First-principles data

With SevenNet-0 (machine-learned potential), we obtain for InScN2 (space group P3m1) a C44 of 42.29 GPa, a Hill-averaged Poisson ratio of 0.355, a polycrystalline P-wave velocity of 6.147 km/s, an aggregate shear-wave velocity V_S of 2.911 km/s and a Debye temperature from elastic constants of 393.0 K.

With DFT (LDA), we obtain for ordered GeS0.5Te0.5 (space group R-3m) a C44 of 71.70 GPa, a Hill-averaged Poisson ratio of 0.194, a polycrystalline P-wave velocity of 4.786 km/s, an aggregate shear-wave velocity V_S of 2.948 km/s and a Debye temperature from elastic constants of 346.6 K.

With SevenNet-l3i5 (machine-learned potential), we obtain for CaNb2O6Pb (space group P4/mmm) a C44 of 32.41 GPa, a Hill-averaged Poisson ratio of 0.336, a polycrystalline P-wave velocity of 6.107 km/s, an aggregate shear-wave velocity V_S of 3.034 km/s and a Debye temperature from elastic constants of 425.3 K.

Calculations on Al3GaN6Y2 (space group P3m1) with PET-OMAD-S+D3(BJ) (machine-learned potential) yield a C44 of 108.3 GPa, a Hill-averaged Poisson ratio of 0.252, a polycrystalline P-wave velocity of 8.200 km/s, an aggregate shear-wave velocity V_S of 4.720 km/s and a Debye temperature from elastic constants of 719.5 K.